Computed values

PBEsol + Landauer transport gives the planar fault in OsAl (CsCl prototype, starting configuration 1/2[1 1̄ 1](2 3 1) APB, resulting shift ≈ [0.65 -0.62 0.57]) (remark: the same calculation in r2SCAN missed its lab check on pure metals' clean boundaries; it slid to another displacement vector as it relaxed) an AR of 1.30 fΩ m², an average probability of electron reflection of 64.2 % and a Landauer conductance per unit area of 0.4945 ×10¹⁵ S/m².

r2SCAN + Landauer transport predicts that the Al (fcc)/CoSi (B20) interface in the (111)/(001) orientation (listed from the bottom up, matched at 15:5 surface cells, strained by up to 3%, each crystal's close-packed rows turned from the last one's by 3°) (remark: this method missed its lab check on sharp joins of pure metals; an idealized interface; sensitive to the cell, as the crystal has few channels) has an AR of 19.4 fΩ m², an electron reflection coefficient R (mean), bottom Al side incidence of 97.4 %, a mean electron reflection probability, upper CoSi side of 49.2 % and a Landauer conductance per unit area of 0.03777 ×10¹⁵ S/m².

LAK + Landauer transport gives the Σ67 (337)[1-10] symmetric tilt grain boundary in rock-salt HfN (remark: the same calculation in r2SCAN missed its lab check on pure metals' clean boundaries) an AR of 2.37 fΩ m², an average probability of electron reflection of 72.9 % and a Landauer conductance per unit area of 0.3080 ×10¹⁵ S/m².

LAK + Landauer transport predicts that the (11-27) twin boundary in WC-type TaN (remark: the same calculation in r2SCAN missed its lab check on pure metals' clean boundaries; sensitive to the cell, as the crystal has few channels) has an AR of 141 fΩ m², an average probability of electron reflection of 72.8 % and a Landauer conductance per unit area of 0.005160 ×10¹⁵ S/m².

LAK + Landauer transport gives the asymmetric 61.9° grain boundary (1 -5 5)/(-7 -1 1) (Σ17) in A15 Mo3Si (remark: the same calculation in r2SCAN missed its lab check on pure metals' clean boundaries; may not be converged) an AR of 1.78 fΩ m², a mean electron reflection probability for incidence from the (1 5̄ 5) grain of 57.7 %, a mean electron reflection probability for incidence from the (7̄ 1̄ 1) grain of 59.4 % and a Landauer conductance per unit area of 0.3290 ×10¹⁵ S/m².

LAK + Landauer transport predicts that the Σ27 (115)[1-10] symmetric tilt grain boundary in bcc Ta (remark: the same calculation in r2SCAN missed its lab check; may depend on the cell's size) has an AR of 1.16 fΩ m², an average probability of electron reflection of 66.1 % and a Landauer conductance per unit area of 0.5702 ×10¹⁵ S/m².

LAK + Landauer transport gives the L12 Al3Sc(111) / 4 atomic planes of Mo2N (fcc metal with ordered N in half of its octahedral holes)(001) / L12 Al3Sc(111) junction (listed from the bottom up, matched at 3:5:3 surface cells, strained by up to 2.6%, close-packed rows parallel, the two leads twinned) (remark: the same calculation in r2SCAN missed its lab check on sharp joins of pure metals; an idealized interface) an AR of 4.67 fΩ m², an average probability of electron reflection of 71.7 % and a Landauer conductance per unit area of 0.1533 ×10¹⁵ S/m².